Simulation summary

DFT-PBEsol run on CeHfO4 in P4/mmm, no. 123, 1 + 1 superlattice (remark: doubtful) finished: hole effective mass mh* harmonically averaged over directions = 1.335 mₑ
PBE+D3(BJ) run on MoS2, sheet, two layers, parallel, S over a hollow finished: lattice parameter along the a axis = 3.152 Å, average nearest-neighbor distance = 2.401 Å, out-of-plane distance between the outermost atoms = 9.158 Å, interlayer separation d (center to center) = 6.024 Å
DFT-PBE run on HgZnSeTe in Pmm2 finished: average volume per atom = 30.0 Å3/atom
DFT (LDA) run on BiSbSTe2, free-standing 2D crystal, two layers, parallel, Te over Sb (remark: doubtful) finished: electron affinity = 5.78 eV
DFT-PBE run on PtAu in P4/mmm, 1 + 1 superlattice finished: orientationally averaged unscreened plasma frequency = 6.715 eV, Drude plasma frequency for light polarized in the basal plane = 6.933 eV, unscreened plasma frequency along c = 6.257 eV, bulk resistivity × MFP, directional mean = 7.812 10⁻¹⁶ Ω m², in-plane ρλ product = 7.173 10⁻¹⁶ Ω m², ρλ figure of merit for c-axis transport = 9.503 10⁻¹⁶ Ω m²
DFT-PBE run on TaNbCN in Pma2, no. 28, 2 + 2 superlattice finished: density of states within about 0.4 eV of the Fermi energy = 0.396 states/eV per atom
DFT (LDA) run on BaSrZnMoO6 in F-43m, 1 + 1 superlattice (remark: doubtful) finished: hole effective mass mh* harmonically averaged over directions = 0.709 mₑ
LAK run on TaNbC2 in Pmm2 finished: density of states within about 0.4 eV of the Fermi energy = 0.707 states/eV per atom